Calculated properties

BaP₂Zr (space group P4/nmm) was studied in r2SCAN, where its net magnetic moment μ equals 0.00 Bohr magnetons per atom.

Within r²SCAN+U, HfK₃Mn₂O₆ (space group C2) is found to have a theoretical Eg (direct) of 1.32 eV.

cubic perovskite barium manganite (ion: H, by: interstitial, directions: 3) was studied in HSE06 (on a learned potential's structures, which DFT didn't relax again where its forces were small, with any size correction from that potential's own relaxations, and in HSE06's lattice) (remark: here with no correction for the supercell's size), where its energy barrier for interstitial hydrogen migration in three dimensions with the HSE06 hybrid functional equals 0.75 eV.

Within HSE06, BiSbF7 (space group P1) is found to have a net magnetic moment μ of 0.00 Bohr magnetons per atom.

Within r2SCAN, AlNbZn₂ (space group P4/mmm) is found to have a formation energy of -0.33 eV atom⁻¹.

F₈NaO₄Rb₄VW (space group Cm) was studied in HSE06, where its theoretical bandgap energy equals 4.68 eV.

Ni₆SbSn (space group Pmm2) was studied in r2SCAN, where its formation energy equals -0.11 eV atom⁻¹.

O₆Sb₂W (space group P2₁/c) was studied in r2SCAN, where its formation energy equals -1.82 eV atom⁻¹.